First-principles data

| formula | symmetry | functional | transverse elastic wave velocity in the polycrystal [km/s] | Debye characteristic temperature from elastic data [K] |
|---|---|---|---|---|
| CuHg2GaTe3S | P1 | DFT-PBEsol | 1.672 | 184.1 |
| LiAgAlGaS4 | I-4 | DFT-PBEsol | 2.522 | 310.1 |
| BaZrCo2 | P4/mmm | DFT-HSE06 | 2.200 | 258.2 |
| YInF4 | C2/c | DFT-PBEsol | 1.855 | 228.7 |